First-principles data

hydroxylated α-cristobalite SiO₂(101) with 4.9 single silanols per nm², reaction O-Co(iPr-amd)* + H2O + H2O → O-Co(OH)* + HiPr-amd + H2O (co-reactant's ligand exchange; following O-H* + Co(iPr-amd)2 → O-Co(iPr-amd)* + HiPr-amd; the grafted Co is bonded to one O and one OH of the surface; iPr-amd = N,N'-diisopropylacetamidinato), surface cell area 1.63 nm² by r2SCAN+rVV10 (remark: the reference surface isn't in its lowest form; the reference surface relaxed to a lower form) -> Co-N distance at the transition state (a bond that the reaction breaks, longer of two) 2.48 Å, lower bound on the transition state's imaginary frequency 973 cm-1